DFT results

## Cs2SeSO5 in P1
PBEsol results
remark: doubtful: the cell and its end members may not have kept one structure
energy of mixing from Cs2Se2O5 and Cs2S2O5 in the P1 structure: -0.667 meV/atom